First-principles data

| crystal | case | functional | remark | theoretical E$_{gap}$ (counting any defect levels) [eV] |
|---|---|---|---|---|
| monoclinic ZrO$_{2}$, space group P21/c, doped with gadolinium (18.8% of cation sites) and containing 4.69% compensating oxygen vacancies | zero stress, one Zr$_{26}$Gd$_{6}$O$_{61}$ special quasirandom structure (SQS) | HSE06 on r2SCAN+rVV10 geometries | not checked against measurements; 4f levels left out | 5.19 |